Computed values

Compound  Symmetry  System  Method  Remark  log10 of the equilibrium concentration of dissolved Cl in atoms per host atom at 100 °C  log10 of the equilibrium concentration of dissolved Cl in atoms per host atom at 400 °C  log10 of the equilibrium concentration of dissolved Cl in atoms per host atom at 800 °C
RuTi  Pm-3m  interstitial Cl atom, at 1 bar Cl2, assuming no compound formation  r2SCAN+rVV10 on rescaled r2SCAN geometries  not checked against measurements  -73.0  -42.6  -28.5